Compound; Symmetry; Functional; Remark; Result
InGa4As4P; No. 82; DFT (PBEsol); -; "direction-averaged hole mass mh (harmonic mean) 0.078 m₀; mixing enthalpy with respect to I-4 InGa4As5 and I-4 InGa4P5 2.929 meV/atom"
PbCd5Se3S2Te; No. 8; DFT (PBE); -; "direction-averaged hole mass mh (harmonic mean) 0.694 m₀; mixing enthalpy with respect to Cm PbCd5Se5Te and Cm PbCd5S5Te 3.266 meV/atom"
MgPbF4; P4/mmm; r2SCAN meta-GGA; -; direction-averaged hole mass mh (harmonic mean) 1.905 m₀
BaSeS; Cc; PBE+D3; doubtful; direction-averaged hole mass mh (harmonic mean) 1.410 m₀